Calculated properties

polar orthorhombic (Pca21) Hf0.5Zr0.5O2 with Ba on 6.25% of the cation sites and Ta on 12.5% of the cation sites, stress-free, one quasi-random Hf13Zr13Ta4Ba2O64 cell, uniform polarization reversal with the polar and spacer layers swapping roles
functional: GGA-PBEsol
remark: not checked against measurements
energy difference between the reversed and initial states at fixed dopant positions: -5.7 meV per formula unit
spontaneous polarisation along c, taken as half the switched charge: 49.1 μC/cm2

a-InZnO (In:Zn = 2:1), O atom (bonded to 3 In; to 3 In and 1 Zn without the defect; 3.74 Å from the defect) at interstitial H (charge -1; as H on metal; nearest metals Zn at 1.6 Å, Zn at 1.7 Å, In at 2.9 Å, In at 3.3 Å and Zn at 3.6 Å)
functional: r2SCAN meta-GGA
remark: not checked against measurements; a learned potential made the glass; usually not the lowest form at this charge; includes a lasting rearrangement of the glass; without the cell's charged background, about 0.2 eV higher per unit of positive charge; with the core hole its sign may differ
initial-state contribution to the O 1s binding energy shift from the average over O atoms in the defect-free film: -0.26 eV
initial-state O 1s core-level binding energy shift relative to the same atom in the defect-free structure: -0.42 eV

the second transition state in the aqueous cleavage of the Si-O bond of SiF3-OSi(OH)3 (a cluster model of SiO2) by HF2⁻, no further explicit waters, etchant at 1 mol/L, associative path; at this point: Si-F forms and H transfer
functional: ωB97M-V/SMD//B3LYP-D4
Wiberg bond index of the Si–O bond to the leaving group: 0.44
partial charge on the central Si from IAO population analysis: 2.03 e
charge of the departing O atom in the intrinsic atomic orbital basis: -0.94 e
Wiberg bond index of the forming Si–F bond: 0.24

gaseous SiCl2(NiPr2), name: dichloro(diisopropylamido)silicon
functional: G0W0@ωB97X-D3(BJ)//ωB97X-D3(BJ)
remark: not checked against measurements
binding energy of occupied level 19 counted down from the HOMO, degenerate levels counted once: 15.8 eV
binding energy of occupied level 20 counted down from the HOMO, degenerate levels counted once: 16.5 eV
binding energy of occupied level 21 counted down from the HOMO, degenerate levels counted once: 17.2 eV
binding energy of occupied level 22 counted down from the HOMO, degenerate levels counted once: 19.0 eV
binding energy of occupied level 23 counted down from the HOMO, degenerate levels counted once: 20.3 eV
binding energy of occupied level 24 counted down from the HOMO, degenerate levels counted once: 22.6 eV

diamond cubic Si [Fd-3m], Te on Si's site next to Zn on Si's site, charge +1, spin 1/2, about Cs symmetry, nucleus: Si with 3 Si at 2.32 to 2.36 Å and 1 Zn at 2.39 Å, with the most spin, mean of 2 alike
functional: DD-PBE0 on HSE06 geometries
remark: probably depends on the cell's size
Voronoi atomic spin population ρ: 0.113 electrons

conversion of aqueous [Zn(H2O)6]²⁺ to [Zn(C5H10NO2S)(H2O)3]⁺ with uptake of one C5H10NO2S⁻ and loss of 3 H2O, ligand, in any protonation state: L-methioninate
functional: ωB97M-V/SMD//B3LYP-D4 with no outer waters
remark: this method missed its lab check; the method's mean absolute error on like measurements is 9.3 log units
log stability constant (log₁₀ K) at 25 °C: 14.3
ΔG°_rxn(25 °C): -81.7 kJ mol⁻¹

4H-SiC [P6_3mc, hexagonal], titanium–arsenic defect pair (Ti_Si–As_Si), 4H polytype, charge 0, spin 1/2, on the hexagonal site of Si and the quasi-cubic site of Si, about Cs symmetry, nucleus: Ti with 4 C at 2.01 to 2.13 Å, part of the defect and with the most spin
functional: HSE06 hybrid DFT
remark: transition-metal guests' couplings missed their lab check; much of the isotropic part may be the PAW potential's error; the orbital term is left out, and may be large
isotropic HFCC of titanium-47: 29.3 MHz

lone Ag adatom at a square-microfaceted A step on Rh(111)
functional: RPBE
step attachment energy at the ascending step edge, relative to the terrace (negative if bound to the step): -0.483 eV

substitutional Sb on the Ta site in amorphous TaC, site-averaged
functional: r2SCAN meta-GGA
remark: a learned potential made the glass
Sb Bader charge: 0.30 e
Bader atomic volume of Sb: 19.5 Å^3
atomic magnetic moment of Sb: 0 Bohr magnetons
distance between Sb and the closest atom: 2.43 Å

wurtzite GaN, silicon–lithium defect pair (Si_Ga–Li_Ga), most stable configuration of each charge state
functional: HSE06 hybrid DFT
remark: not checked against measurements
ΔEf (q = 0) at a hydrostatic volume change ΔV/V0 = -1.5%: -64 meV
ΔEf (q = 0) at a hydrostatic volume change ΔV/V0 = +1.5%: 52 meV
change in defect formation energy at -2% biaxial strain in the (001) plane for charge state 0: -107 meV
change in defect formation energy at +2% biaxial strain in the (001) plane for charge state 0: 46 meV
ΔE_form (-1% strain, uniaxial stress ∥ [100], q = 0, most stable orientation): -16 meV
ΔE_form (+1% strain, uniaxial stress ∥ [100], q = 0, most stable orientation): 8 meV

amorphous In2O3, O atom (bonded to 3 In at 2.04 to 2.16 Å), defect-free, quenched sample 5
functional: HSE06 on r2SCAN geometries
remark: such values missed their lab check; a learned potential made the glass
¹⁷O quadrupole coupling C_Q (eQV_zz/h): 1.91 MHz

unsupported 5-cation-layer (111) slab cleaved from ferroelectric o-ZrO2 (Pca21), polar c axis, 1 O adsorbed as peroxide per 46 Å² cell on each surface
functional: one-shot HSE06 on r2SCAN+rVV10 orbitals and geometries
remark: not checked against measurements; includes the effect of the field from its faces' net charge; it may have no barrier to the lower form; only metastable
surface peroxide formation energy E_f per extra O atom (bare slab reference, O2 reservoir, negative if favorable): 0.359 eV

α-cristobalite SiO2(101) with 4.9 single silanols per nm², band of the torsion of CH3 bonded to N (mixed with the skeletal bend at N bonded to two C and Si; one mode per cell) at the reacting site after the step Hf-O-H* + SiH(NMe2)3 → Hf-O-SiH(NMe2)2* + HNMe2 (earlier: HfCl4 binds at O-H and loses Cl as HCl, then H2O replaces the grafted group's Cl with OH, releasing HCl (three times)), 1.6 nm² cell
functional: rev-vdW-DF2
remark: such values missed their lab check in r2SCAN+rVV10; the product may have lower forms
harmonic frequency: 288 cm⁻¹

Ir(CH2CHCH2)(CO)3* → Ir(CH2CHCH)(CO)3* + H* on Ir(211) precovered with 5.5 H/nm², surface cell area 1.82 nm²
functional: RPBE//rev-vdW-DF2
remark: it binds differently on the clean surface
TS energy shift, covered minus clean surface, gas-referenced: 0.29 eV

O interstitial near the amorphous HfO2/monolayer MoS2 interface, 0.1 Å into the monolayer MoS2 from interface 1, bonded to 1 S at charge 0, bonded to 1 H + 1 Hf at charge -2, Fermi level at the VBM of monolayer MoS2, against O2 molecules
functional: HSE06+D3(BJ)
remark: one site in one model; not checked against measurements
E_f (q = 0): -0.83 eV
E_f (q = -1): 1.20 eV

amorphous In-Zn oxide (In:Zn = 5:1), O atom (bonded to 3 In at 2.10 to 2.13 Å), defect-free, quenched sample 6
functional: HSE06 on r2SCAN geometries
remark: such values missed their lab check; a learned potential made the glass
¹⁷O quadrupole coupling C_Q (eQV_zz/h): 4.51 MHz

InAlP2 (P-4m2) with Ge on 6.25% of the Al sites (6.8×10²⁰ cm⁻³), ordered alloy, periodic array of neutral dopants, at the undoped r2SCAN lattice, no spin-orbit coupling
functional: r2SCAN meta-GGA
remark: not checked against measurements; other states lie between the host-like edges
computed Eg between filled and empty bands (doped supercell, sampled k-points): 0.036 eV

a-InGaO (In:Ga = 3:1), In atom (bonded to 6 O; 2.93 Å from the defect) at interstitial H (charge +1; as a hydroxyl; nearest metals In at 2.4 Å, In at 2.6 Å, In at 2.6 Å, In at 2.8 Å and In at 2.9 Å)
functional: LAK on r2SCAN geometries
remark: such values missed their lab check, which had only other elements; a learned potential made the glass
C_Q(¹¹⁵In): -129 MHz

ordered Sc0.125Al0.875N [Cm, monoclinic], palladium interstitial (Pd_i), atomically ordered alloy
functional: r2SCAN meta-GGA
remark: the spin is unsure; a lower state may be missing
number of unpaired electrons per defect of charge +4: 0.0
number of unpaired electrons per defect of charge +3: 1
number of unpaired electrons per defect of charge +2: 2
number of unpaired electrons per defect of charge +1: 1
number of unpaired electrons per defect of charge 0: 0.0
number of unpaired electrons per defect of charge -1: 1

polar Pca2₁ ZrO2 with cation-site fractions of 3.12% Mg and 3.12% Mo, stress-free cell, one SQS of composition Zr30MgMoO64, uniform +P to -P reversal, polar ↔ spacer layers
functional: GGA-PBEsol
remark: not checked against measurements; another path to the same state is lower
ferroelectric switching barrier: 86.3 meV per formula unit

Ru(C2H5)Cl3(ads) → RuCl3(ads) + C2H5(ads) on mixed-terminated (Al/Ru) RuAl(110)
functional: harmonic transition-state theory on optB88-vdW//rev-vdW-DF2
remark: the same calculation in rev-vdW-DF2 missed its lab check on barriers; further bonds break past the saddle
base-10 logarithm of the forward reaction rate constant in s⁻¹ at 200 °C: 6.9
base-10 logarithm of the forward reaction rate constant in s⁻¹ at 300 °C: 8.0
base-10 logarithm of the forward reaction rate constant in s⁻¹ at 400 °C: 8.7
log10 of the reverse reaction rate per site in s⁻¹ at unit coverages and 300 °C: 11.8

reaction Mo(CH2CHCH2)Cp(CO)2* → MoCp(CO)2* + CH2CHCH2* on Mo(321) precovered with 1.8 CH2CHCH2 per nm², surface cell area 1.67 nm²
functional: harmonic transition-state theory on r2SCAN+rVV10//rev-vdW-DF2
remark: the same calculation in rev-vdW-DF2 missed its lab check on clean surfaces' barriers; the layer rearranges into a higher form than its reference, and a lower one may exist; an adsorbate's ring lies on the surface, and has nearly left its metal; the barrier may be far too high, as the path may not begin at the reactant's lowest pose; the search may have missed a lower arrangement of the layer; the saddle is mainly another motion than the bond's breaking; may be too fast, as any rise to the separated fragments isn't counted
base-10 logarithm of the forward reaction rate constant in s⁻¹ at 200 °C: 0.5
base-10 logarithm of the forward reaction rate constant in s⁻¹ at 300 °C: 2.8
base-10 logarithm of the forward reaction rate constant in s⁻¹ at 400 °C: 4.4

AlSb [F-43m, cubic], under (111)[-1-12] shear, all other stress components relaxed
functional: GGA-PBEsol
true shear stress τ at γ = 21%: 5.67 GPa
true shear stress τ at γ = 24.5%: 6.22 GPa
true shear stress τ at γ = 25.8%: 6.29 GPa
true shear stress τ at γ = 28%: 6.15 GPa
true shear stress τ at γ = 31.5%: 5.19 GPa

the product complex of the gas-phase protolysis MgCp2 + HCOOH → Mg(HCOO)Cp + CpH, singlet
functional: ωB97X-D3(BJ)
H–C separation for the bond created by the reaction: 1.10 Å
Mayer bond order of the new H–C bond made by the reaction: 0.90